Calculated properties

- monoclinic ZrO₂ (space group P2₁/c), Pb at the Zr position, charge +1, spin 1/2, about C1 symmetry, nucleus: Zr with 7 O at 2.06 to 2.28 Å, 2.13 Å from the atom with the most spin: DD-PBE0 on HSE06 geometries (remark: the isotropic part lacks core polarization) anisotropic component (A∥ − A_iso)/2 of the ⁹¹Zr hyperfine tensor 0.40 MHz
- HfZrO₄ (space group Pc), Mg–H complex (Mg_Hf–Hᵢ), polar orthorhombic phase, Hf and Zr in alternate (001) planes, charge 0, spin 1/2, about C1 symmetry, nucleus: Zr with 7 O at 2.02 to 2.28 Å, 2.27 Å from the atom with the most spin: DD-PBE0 on HSE06 geometries (remark: this charge is never the stable one; the isotropic part lacks core polarization) anisotropic component (A∥ − A_iso)/2 of the ⁹¹Zr hyperfine tensor 0.25 MHz
- α-Al₂O₃, Cl–Zr complex (Cl_O–Zr_Al), charge +1, spin 1/2, about C1 symmetry, nucleus: Zr with 5 O at 2.01 to 2.27 Å and 1 Cl at 2.39 Å, part of the defect and with the most spin: HSE06 hybrid DFT (remark: hardly checked against measurements for such a metal; the orbital term is left out, and may be large; the isotropic part lacks core polarization) anisotropic component (A∥ − A_iso)/2 of the ⁹¹Zr hyperfine tensor 24.4 MHz
- zircon (ZrSiO₄), F–N complex (F_O–N_O), charge +1, spin 1/2, about Cs symmetry, nucleus: Zr with 6 O at 2.05 to 2.25 Å, 1 N at 2.30 Å and 1 F at 2.34 Å, 2.3 Å from the atom with the most spin: r2SCAN on HSE06 geometries (remark: the isotropic part lacks core polarization; in a test radical the isotropic part was over 25% off the all-electron value) anisotropic component (A∥ − A_iso)/2 of the ⁹¹Zr hyperfine tensor 0.60 MHz
- HfO2 (space group Pca21), Ti on Hf's site next to Zr on Hf's site, charge -1, spin 1/2, about C1 symmetry, nucleus: Zr with 7 O at 2.04 to 2.30 Å, part of the defect, 3.73 Å from the atom with the most spin: DD-PBE0 on HSE06 geometries (remark: hardly checked against measurements for such a metal; the electron may be partly the host's own; the isotropic part lacks core polarization) anisotropic component (A∥ − A_iso)/2 of the ⁹¹Zr hyperfine tensor -0.20 MHz
- 2H-AlN, Hf–Zr complex (Hf_Al–Zr_Al), charge -1, spin 1/2, about Cs symmetry, nucleus: Zr with 5 N at 2.11 to 2.67 Å, part of the defect and with the most spin: DD-PBE0 on HSE06 geometries (remark: hardly checked against measurements for such a metal; the orbital term is left out, and may be large; the isotropic part lacks core polarization) anisotropic component (A∥ − A_iso)/2 of the ⁹¹Zr hyperfine tensor 9.71 MHz